First-principles data

Q: What does r²SCAN give for a thin (010)-oriented layer of As2 Ga1 K2 Na1 (about 7 Å thick, with Rb for the outermost K)?
A: The ionization potential (IP) is 1.81 eV.

Q: What does rVV10 give for a nanosheet of O5 V2 (space group C2/m, monoclinic) (1 layer)?
A: The ionization potential (IP) is 8.78 eV.

Q: What does MS1 give for the Hf1 O2(100) surface (space group Pmn21, orthorhombic) (3.4 Å film)?
A: The ionization potential (IP) is 7.32 eV.

Q: What does HSE06+D3 give for a nanosheet of Pt1 S1 Se3 Zr1 (space group Pm, monoclinic) (2 layers) (remark: doubtful)?
A: The ionization potential (IP) is 5.69 eV.

Task: estimate the r²SCAN result for the As2 Co1 O6(10-11) surface (space group P-31m, trigonal) (6.1 Å film) (remark: not the ground state).
Answer: ionization potential (IP) 6.77 eV

Task: estimate the HISS+SOC result for a nanosheet of Mo1 Se1 Te3 W1 (remark: doubtful).
Answer: ionization potential (IP) 5.23 eV

Q: What does vdW-DF3-opt2 give for the Bi1 O4 Y1(010) surface (space group C2/c, monoclinic) (11.0 Å film)?
A: The ionization potential (IP) is 7.30 eV.

Q: What does r²SCAN give for a sheet of Sn2GeS2Se4?
A: The ionization potential (IP) is 6.25 eV.